DFT-PBEsol predicts that LuCuSn in P6₃mc (r2SCAN structure) has a mean Fermi velocity vF of 6.29 ×10⁵ m/s.
DFT-r2SCAN predicts that the Frank partial of interstitial type in AlP in F-43m (Burgers vector 1/3⟨111⟩, line along ⟨110⟩, fault plane (111), lowest core structure found, dipole array with cores 19 Å apart) (remark: the same calculation in HSE06 missed its lab check) has a HOMO position above bulk Ev, both cores considered, bulk bandgap 1.92 eV of 1.14 eV and a lowest unoccupied state above the bulk valence band maximum, over both dislocation cores, for a bulk band gap of 1.92 eV of 1.40 eV.
r2SCAN on HSE06 geometries predicts that a vacancy of C next to a vacancy of Si in 3C-SiC in F-43m (3C polytype, charge +1, spin 3/2, about C3v symmetry, nucleus: Si with 4 C at 1.85 to 1.89 Å, 1.85 Å from the atom with the most spin, mean of 3 alike) (remark: a state with opposed spins is lower; not HSE06's ground state) has a spin-up minus spin-down electron count in the atom's Voronoi cell of 0.006 electrons.
r2SCAN+rVV10 predicts that antiparallel bilayer SnS₂ sliding from AbC AcB to AbC BaC stacking (at +2% biaxial strain, sites lettered from the bottom, anions in capitals) (remark: not checked against measurements) has an ideal interlayer shear strength of 369 MPa, a 2D elastic stiffness constant C11 of the monolayer of 69.7 N/m and a 2D elastic stiffness constant C12 of the monolayer of 16.1 N/m.
DFT-r2SCAN gives an O atom (bonded to 3 Ga; 3.95 Å from the defect) at interstitial H (charge -1; as a hydroxyl; nearest metals Ga at 2.3 Å, Ga at 2.4 Å, Ga at 2.5 Å, In at 2.5 Å and In at 2.8 Å) in amorphous In-Ga-Zn oxide (In:Ga:Zn = 2:3:1) (remark: such values missed their lab check; a learned potential made the glass; it may ionize in a larger cell; metals trap two of the electrons, and in HSE06 such forms are almost never as stable as charge +1) a ¹⁷O QCC (C_Q) of 4.85 MHz and a η (EFG) of 0.32.
a collision-limit estimate on PBE0-D3(BJ) with Lindemann falloff gives the gas-phase reaction MoOI3 → MoOI2 + I (remark: not checked against measurements) an upper bound on the rate constant as log10(k/s⁻¹), 300 °C, 100 Pa N₂ of -4.4.
LAK on r2SCAN geometries gives an O atom (bonded to 2 In and 1 Ga; 3.09 Å from the defect) at interstitial H (charge -1; as H on metal; nearest metals Ga at 1.6 Å, Zn at 1.8 Å, Zn at 2.9 Å, Zn at 3.2 Å and Zn at 3.3 Å) in InGaZnO₄ with an amorphous structure (remark: such values missed their lab check; a learned potential made the glass; the structure isn't a minimum in HSE06; usually not the lowest form at this charge) a ¹⁷O QCC (C_Q) of 5.75 MHz.
r2SCAN+rVV10 gives tricarbonyl(trimethylenemethane)ruthenium adsorbed on a full inhibitor layer of trichloro(propyl)silane (bound by Si(nPr)Cl3 → SiC3H7Cl* + 2 Cl*; 1.3 per nm²) on bare Ru(0001) slab (1.57 nm² cell) (remark: not checked against measurements; the inhibitors move aside, over an unknown barrier) a molecular adsorption energy (negative if bound) of -1.41 eV.
DFT-PBEsol gives a substrate-free layer, 2.2 nm thick, parallel to the (111) plane of Co in Fm-3m (11 atomic layers, 300 K, current along [10-1], by projection on atomic spheres) a ballistic conductance projected onto layer 1 from the top, normalized to the total of 8.8 %, a ballistic conductance projected onto layer 2 from the top, normalized to the total of 7.5 %, a ballistic conductance projected onto layer 3 from the top, normalized to the total of 10.1 %, a ballistic conductance projected onto layer 4 from the top, normalized to the total of 8.8 %, a ballistic conductance projected onto layer 5 from the top, normalized to the total of 10.3 % and a ballistic conductance projected onto layer 6 from the top, normalized to the total of 8.9 %.
DFT-r2SCAN predicts that an O atom (bonded to 1 In, 1 Ga and 1 Zn; 3.03 Å from the defect) at interstitial H (charge -1; as a hydroxyl; nearest metals Zn at 2.7 Å, Ga at 2.7 Å, Zn at 2.7 Å, In at 2.8 Å and In at 3.0 Å) in In-Ga-Zn oxide (amorphous, 4:2:3 metal atomic ratio) (remark: not checked against measurements; a learned potential made the glass; metals trap two of the electrons, and in HSE06 such forms are almost never as stable as charge +1; includes a lasting rearrangement of the glass; without the cell's charged background, about 0.2 eV higher per unit of positive charge; with the core hole its sign may differ) has an initial-state O 1s core-level binding energy shift relative to the O average in the defect-free film of -0.12 eV and an initial-state O 1s core-level binding energy shift relative to the same atom in the defect-free structure of 0.12 eV.
r2SCAN+rVV10//rev-vdW-DF2 gives Rh(CH₂CHCH₂)₂* → Rh(CH₂CHCH₂)* + CH₂CHCH₂* on Rh(211) (remark: this method puts whole depositions too far uphill; the slab's lower magnetic state isn't used) a reaction energy with each species adsorbed separately of -0.57 eV.
transition-state theory on optB88-vdW//r2SCAN+rVV10 predicts that the reaction Ta(NMe2)5 → C10H29N5Ta* + H* (by C-H scission; Ta(NMe2)5 = pentakis(dimethylamido)tantalum) at a full inhibitor layer of butanethiol (bound by BuSH → C4H9S* + ½ H2; 6.1 per nm²), less one molecule per cell, on bare Cu(111) slab (1.48 nm² cell, gas at 10 Pa) (remark: not checked against measurements; a surface atom is drawn up, over an unknown barrier; from a constrained structure, not a true saddle; with estimated vibrations) has a log k (base 10, k in s⁻¹) for the surface reaction from the adsorbed state at 250 °C of -14.4.
r2SCAN+rVV10 predicts that Zn-Si co-doped h-BN-like AlN (8.33% Zn, 8.33% Si of cation sites), constrained to be planar (clamped to the wurtzite phase's (0001) plane at -3% biaxial strain, one quasi-random Al40Zn4Si4N48 cell) has an average volume per cation of 18.92 Å^3, a c/a ratio of 1.606 and an average biaxial film stress σf (compressive negative) of -48.1 GPa.
binary-encounter-Bethe (BEB) theory on Hartree-Fock orbitals with an ωB97M-V threshold predicts that gaseous SbOCl3 (name: trichlorooxoantimony) (remark: not checked against measurements) has a Maxwellian EII rate coefficient at kT_e = 2 eV of 1.7e-16 m³/s, a Maxwellian EII rate coefficient at kT_e = 3 eV of 1.8e-15 m³/s, a Maxwellian EII rate coefficient at kT_e = 5 eV of 1.4e-14 m³/s and a Maxwellian EII rate coefficient at kT_e = 10 eV of 8.5e-14 m³/s.
r2SCAN+rVV10 gives a metal-ferroelectric-metal stack of (111)-oriented Pca2_1 Hf₀.₅Zr₀.₅O₂ and Rh(111) electrodes at zero bias (6 cation planes thick, ordered alloy, fcc Rh strained to fit the film, abrupt single-domain model, polarization counted from cubic fluorite, at the interface that the polarization points toward) (remark: not checked against measurements) a density of atomic contacts across the interface between film-side O and electrode-side Rh of 6.6 per nm², a shortest contact distance between film O and electrode Rh atoms of 2.02 Å, a mean interfacial bond length between film O and electrode Rh of 2.06 Å, a density of atomic contacts across the interface between film-side Zr and electrode-side Rh of 17.7 per nm², a shortest contact distance between film Zr and electrode Rh atoms of 2.87 Å and a mean interfacial bond length between film Zr and electrode Rh of 3.36 Å.
DFT-r2SCAN predicts that Ir in Fm-3m (in tension along [211], other stresses relaxed) (remark: past the first instability in r2SCAN) has an elastic strain energy per atom under a tensile strain of 7.5% of 122.5 meV per atom, an elastic strain energy per atom under a tensile strain of 10% of 200.8 meV per atom, an elastic strain energy per atom under a tensile strain of 12.5% of 287.4 meV per atom, an elastic strain energy per atom under a tensile strain of 15% of 375.0 meV per atom and an elastic strain energy per atom under a tensile strain of 17.5% of 457.8 meV per atom.
r2SCAN+rVV10 predicts that the reaction Ru(tmm)(CO)3 → C7H5O3Ru* + H* (by C-H scission; Ru(tmm)(CO)3 = tricarbonyl(trimethylenemethane)ruthenium) at a full inhibitor layer of 3-hexyne (bound by hexyne → C6H9* + ½ H2; 3.4 per nm²) on bare W(110) slab (1.48 nm² cell) has a reacting C-H distance at the transition state of 1.40 Å, a reacting H-W distance at the transition state of 3.16 Å and a reacting C-W distance at the transition state of 2.36 Å.
HSE06 at r2SCAN's lattice predicts that a Li atom occupying a Ga lattice site next to interstitial Li in alpha-GaN (charge -1, Cs symmetry, local vibrational mode: the 3rd highest of 9 found about its light atoms, mostly of atoms other than the defect's Li and Li, in a phonon gap) (remark: its lab check passed, but had no case like this; further local modes may be missing) has a harmonic wavenumber ν̃ of 515 cm⁻¹.
DFT-HSE06 gives interstitial H near the interface of HfO2 on Si(001) (0.9 Å into the Si from interface 1, the upper (001) face of Si against HfO2, bonded to 1 O at charge +1, bonded to 1 Si at charge -1) (remark: one site in one model) a net spin moment of the cell at charge -1 of 0.00 μB, a length of the shortest bond formed by the H atom, with Si, charge state -1 of 1.52 Å and an intrinsic atomic orbital (IAO) partial charge of H in charge state -1 of -0.19 e.
HISS predicts that O vacancy decorated with 2 H atoms near the amorphous Al₂O₃/amorphous InGaZn₄O₇ interface (0.4 Å into the amorphous Al2O3 from interface 2) (remark: one site in one model; shallow levels aren't counted; the passivant doesn't stay bonded at the defect; a nearby site is lower; a lower state of another sort isn't counted; includes a wider rearrangement of the stack) has an equilibrium charge state for EF = E_VBM of a-InGaZn₄O₇ of 4 e and an equilibrium charge state at EF = EC in a-InGaZn₄O₇ of 2 e.
LAK on r2SCAN geometries predicts that an O atom (bonded to 4 In; 2.78 Å from the defect) at an O vacancy holding one H (charge +1; as H on metal; the missing O was bonded to 3 In; nearest metals In at 1.9 Å, In at 2.0 Å, In at 2.9 Å, In at 3.6 Å and In at 3.7 Å) in In₂O₃ with an amorphous structure (remark: such values missed their lab check; a learned potential made the glass) has a ¹⁷O QCC (C_Q) of 2.66 MHz.
r2SCAN+rVV10 predicts that rocksalt Al₀.₆₇Sc₀.₃₃N co-doped with 8.33% Ca on the cation sublattice and 8.33% O on the anion sublattice (stress-free, one quasi-random Al28Sc16Ca4N44O4 cell) (remark: this method missed its lab check) has a ΔE relative to wurtzite of 127.0 meV per formula unit.
BEEF-vdW on rev-vdW-DF2 geometries gives an ordered monolayer of the phosphonic acid C2H7O3P (R-PO(OH)2 → RPO3H* + H*, R = ethyl, H* on a surface anion) on pristine α-Al₂O₃(0001) (3.41 molecules per nm², 2 per cell) (remark: this kind of calculation missed its lab check; such changes were mostly too negative; protons moved, so the layer isn't quite the equation's product; includes a rearrangement of the surface) a work function shift relative to the uncoated surface, from the vacuum potential step in the absence of band bending of -0.73 eV.
rev-vdW-DF2 gives the reaction Ru(tmm)(CO)3(g) + 1/3 Si3H8(g) → RuSi(s) + 2 C2H4(g) + 3 CO(g) + 1/3 H2(g) (tmm: trimethylenemethane) (remark: this method missed its lab check, putting depositions too far uphill) a ΔEel for the reaction of 1.25 eV, a ΔG at 200 °C with each gas at 1 bar of -1.62 eV, a ΔG at 300 °C with each gas at 1 bar of -2.19 eV and a ΔG at 400 °C with each gas at 1 bar of -2.75 eV.
HSE06-D3//r2SCAN+rVV10 predicts that NF₃ on Si(100)-(2×1) bearing a NH₂–H pair on every dimer in the same-side (non-alternating) arrangement along the row (coverage 0.85 per nm², reacted: split into N (on Si) and 3 × F (on Si), 3 F-N bonds opened) (remark: not checked against measurements; other products may be lower) has a reactive adsorption energy E_ads vs. gas-phase adsorbate (more negative = stronger binding) of -10.74 eV.
DFT-HSE06 gives a Sc atom occupying a B lattice site in hexagonal BN (remark: less sure for a partly filled d or f shell; the host's gap may be too narrow) a (1+/0) level relative to the valence band maximum of 0.36 eV, a (1+/0) level's depth below the conduction band minimum of 5.15 eV, a (0/1-) level relative to the valence band maximum of 5.01 eV and a (0/1-) level's depth below the conduction band minimum of 0.50 eV.
optB88-vdW//rev-vdW-DF2 predicts that CH₃N(ads) → CH₂N(ads) + H(ads) on Si-terminated RhSi(011) (MnP type, axes b < a < c) (remark: the same calculation in rev-vdW-DF2 missed its lab check) has a forward activation barrier from the adsorbed reactant of 0.43 eV.
DFT-r2SCAN gives an O atom (bonded to 2 Ga and 1 Zn; 2.74 Å from the defect) at an O vacancy (charge +2; the missing O was bonded to 2 In and 1 Ga; nearest metals Ga at 2.0 Å, In at 2.0 Å, In at 2.9 Å, In at 3.4 Å and Ga at 3.5 Å) in In-Ga-Zn oxide (amorphous, 1:2:1 metal atomic ratio) (remark: not checked against measurements; a learned potential made the glass; includes a lasting rearrangement of the glass; without the cell's charged background, about 0.2 eV higher per unit of positive charge; with the core hole its sign may differ) an initial-state O 1s core-level binding energy shift relative to the O average in the defect-free film of 0.48 eV and an initial-state O 1s core-level binding energy shift relative to the same atom in the defect-free structure of 0.32 eV.
r2SCAN+rVV10 predicts that the reaction [C6H6N]* + Ru(tmm)(CO)3 → [C6H6N]Ru(tmm)(CO)2* + CO (Ru(tmm)(CO)3 = tricarbonyl(trimethylenemethane)ruthenium) at a full inhibitor layer of aniline (bound by aniline + OH* → C6H6N* + H2O; 2.3 per nm²) on hydroxylated monoclinic ZrO2(-111), with 4.5 bridging OH per nm² (1.33 nm² cell) (remark: an unconfirmed saddle) has a reacting Ru-N distance at the transition state of 3.09 Å and a reacting Ru-C distance at the transition state of 2.82 Å.
scalar-relativistic r2SCAN predicts that a pair of neutral S and Xe atoms in vacuum (lowest electronic state found, head-on collision, by centre-of-mass energy) (remark: not checked against measurements) has a minimum approach distance at an energy of 1 eV of 2.159 Å, a minimum approach distance at an energy of 3 eV of 1.934 Å, a minimum approach distance at an energy of 10 eV of 1.685 Å, a minimum approach distance at an energy of 30 eV of 1.437 Å, a minimum approach distance at an energy of 100 eV of 1.135 Å and a minimum approach distance at an energy of 300 eV of 0.843 Å.
a collision-limit estimate on PBE0-D3(BJ) predicts that the gas-phase reaction PMe2(OtBu) → PMe2 + OtBu (remark: not checked against measurements) has an upper-limit estimate of log10(k∞ / s⁻¹) at T = 200 °C of -17.4, an upper-limit estimate of log10(k∞ / s⁻¹) at T = 300 °C of -10.9 and an upper-limit estimate of log10(k∞ / s⁻¹) at T = 400 °C of -6.3.
ωB97M-V//PBE0-D3(BJ) predicts that the gas-phase reaction SnH3(SiH3) → SnH2(SiH3) + H has a bond dissociation enthalpy (BDE) at 298 K of 309.3 kJ mol⁻¹, a Gibbs energy change on reaction at 298 K and 1 bar of 272 kJ mol⁻¹, a Gibbs energy change on reaction at 500 K and 1 bar of 246 kJ mol⁻¹ and a Gibbs energy change on reaction at 700 K and 1 bar of 219 kJ mol⁻¹.